binary-encounter-Bethe (BEB) theory on G0W0 levels//ωB97X-D3(BJ) predicts that gaseous TaMe3 (name: trimethyltantalum) (remark: not checked against measurements; a ground state's spin is unsure; spin-contaminated) has a total EI cross section (8 eV) of 0.816 Å², a total EI cross section (10 eV) of 1.62 Å², a total EI cross section (12 eV) of 2.84 Å², a total EI cross section (15 eV) of 4.97 Å², a total EI cross section (20 eV) of 8.89 Å² and a total EI cross section (30 eV) of 13.7 Å².

r2SCAN+rVV10//rev-vdW-DF2 predicts that SiH$_2$Cl$_2$(ads) → SiH$_2$Cl(ads) + Cl(ads) on Si-terminated TaSi$_2$(10$\bar{1}$2), N(CH$_3$)$_2$-precovered at 3.9 nm⁻² (surface cell area 1.53 nm²) (remark: the same calculation in rev-vdW-DF2 missed its lab check on clean surfaces' barriers; the layer rearranges into a higher form than its reference, and a lower one may exist; further bonds break past the saddle) has a reverse activation barrier from the separately adsorbed products of 1.46 eV and an E$_a$,app (from the gas-phase reactant) of 0.57 eV.

G0W0@ωB97X-D3(BJ)//ωB97X-D3(BJ) gives gaseous SiI3 (name: triiodosilyl radical) (remark: not checked against measurements) an E$_B$ of occupied level 7 (numbered from the HOMO, degenerate levels grouped) of 12.2 eV, an E$_B$ of occupied level 8 (numbered from the HOMO, degenerate levels grouped) of 12.5 eV, an E$_B$ of occupied level 9 (numbered from the HOMO, degenerate levels grouped) of 15.7 eV, an E$_B$ of occupied level 10 (numbered from the HOMO, degenerate levels grouped) of 16.2 eV, an E$_B$ of occupied level 11 (numbered from the HOMO, degenerate levels grouped) of 21.4 eV and an E$_B$ of occupied level 12 (numbered from the HOMO, degenerate levels grouped) of 22.4 eV.

r2SCAN meta-GGA gives an In atom (bonded to 5 O; 3.67 Å from the defect) at interstitial H (charge -1; as H on metal; nearest metals Zn at 1.8 Å, In at 2.0 Å, In at 3.3 Å, In at 3.3 Å and In at 3.4 Å) in In-Zn-O in the amorphous phase (In:Zn at. ratio 5:1) (remark: such values missed their lab check, which had only other elements; a learned potential made the glass; usually not the lowest form at this charge) a C_Q(¹¹⁵In) of 309 MHz and a η$_Q$ of 0.51.